First-principles data

F on O's site next to Nb on Hf's site in monoclinic HfO2 (P21/c) (charge -1, spin 1/2, on the O site with 3 Hf at a mean 2.08 Å, about C1 symmetry, nucleus: Hf with 7 O at 2.01 to 2.29 Å, 4.01 Å from the atom with the most spin) was studied in DD-PBE0 on HSE06 geometries (remark: hardly checked against measurements for such a metal; this charge is never the stable one; the isotropic part lacks core polarization), where its ¹⁷⁷Hf Fermi contact hyperfine interaction equals 6.43 MHz and its ¹⁷⁷Hf dipolar HFC A_dip (A∥ = A_iso + 2A_dip) equals 0.21 MHz.